Computed values

r2SCAN+rVV10 gives the reaction Si-N + H2O → Si-OH + H-N of one molecule with one Si-N bond in amorphous SiOCN (hydrogen content 11 at.%, cell composition Si₄₀O₄₀N₁₈C₁₀H₁₄) (at one 1.72 Å bond picked as typical, with the attacked Si bonded to 2 O and 2 N, and the leaving N to 3 Si at angles of 122° and 127° to the bond, with the molecule beside it, before it reacts) (remark: the glass is a bond-switching model) a distance from the attacked Si to the leaving N of 1.73 Å, a distance from the attacked Si to the molecule's O of 3.01 Å, a distance from the molecule's O to the transferred H of 0.97 Å and a distance from the leaving N to the transferred H of 3.45 Å.